Sc₃CuGa₃ (space group #12) by DFT (r2SCAN) -> scandium 3d density of states at the Fermi energy per eV per scandium atom 1.03, copper 3d density of states at the Fermi energy per eV per copper atom 0.13, gallium 4s density of states at the Fermi energy per eV per gallium atom 0.018, gallium 4p density of states at the Fermi energy per eV per gallium atom 0.30
La₂PtTe (space group #194) by r2SCAN+rVV10 -> DOS(E_F) (with SOC) 0.29 per eV per atom